Calculated properties

ZnTiO3(0001) (R-3)/KNdTe2(10-14) (R-3m) heterojunction by r2SCAN+rVV10 with HSE06 band edges (remark: 4f levels left out) => valence offset (film less substrate) -2.95 eV, conduction offset (film less substrate) 0.219 eV